First-principles data

| Formula | Symmetry | Case | Theory | Result |
|---|---|---|---|---|
| La2PSb | R-3m | - | DFT (LDA) | density of states within about 0.4 eV of the Fermi level 0.240 states/eV per atom |
| ordered Hf0.5Zr0.5SnSe2Te2 | C2/m | - | HSE06+D3(BJ) | density of states within about 0.4 eV of the Fermi level 0.126 states/eV per atom; energy of mixing from HfSnSe2Te2 and ZrSnSe2Te2 in the P-3m1 structure 0.243 meV/atom |
| FeMn2CoAl2 | I4/mmm | - | BLYP | density of states within about 0.4 eV of the Fermi level 1.034 states/eV per atom; spin polarisation near the Fermi level -35.18 %; largest spin moment on one atom 2.599 μB |
| beta-Sn | I41/amd | - | LDA (VWN) | density of states within about 0.4 eV of the Fermi level 0.500 states/eV per atom |
| ordered Ba0.75Sr0.25GaSi | P-6m2 | - | DFT-PBEsol | density of states within about 0.4 eV of the Fermi level 0.457 states/eV per atom |
| Ti2WAl | P4/mmm | - | DFT-PBEsol | density of states within about 0.4 eV of the Fermi level 0.661 states/eV per atom |
| NbAuZn2 | Cmmm | - | DFT (LDA) | density of states within about 0.4 eV of the Fermi level 0.415 states/eV per atom |
| BaRhSi3 | Fmm2 | - | DFT-r2SCAN | density of states within about 0.4 eV of the Fermi level 0.402 states/eV per atom; highest zone-centre vibration of the computed cell 324.9 cm⁻¹ |
| A15 Nb3Rh | - | - | DFT-r2SCAN | density of states within about 0.4 eV of the Fermi level 0.820 states/eV per atom; shear modulus (Hill average) 93.65 GPa; Young's modulus (Hill average) 245.3 GPa; elastic constant C11 400.6 GPa; elastic constant C12 121.5 GPa; elastic constant C44 71.35 GPa |
| HfTaNb4N6 | P-6m2 | - | DFT-r2SCAN | density of states within about 0.4 eV of the Fermi level 0.230 states/eV per atom |
| SiSe2 (silicon diselenide) | Pa-3 | - | rev-vdW-DF2 | density of states within about 0.4 eV of the Fermi level 0.450 states/eV per atom; energy relative to the I-42d structure 372.3 meV/atom |
| YTiB4 | Pmma | 2 + 2 superlattice | DFT-r2SCAN | density of states within about 0.4 eV of the Fermi level 0.235 states/eV per atom |
| ordered Y3GeTe1.5Se0.5 | C2 | - | DFT (LDA) | density of states within about 0.4 eV of the Fermi level 0.341 states/eV per atom |
| LuNi3Cu2 | P6/mmm | - | LDA (VWN) | density of states within about 0.4 eV of the Fermi level 0.825 states/eV per atom |
| ZrAgGa | Amm2 | - | MS-B86bl | density of states within about 0.4 eV of the Fermi level 0.600 states/eV per atom |
| HfPtZn | P21/m | - | r2SCAN+SOC | density of states within about 0.4 eV of the Fermi level 0.385 states/eV per atom |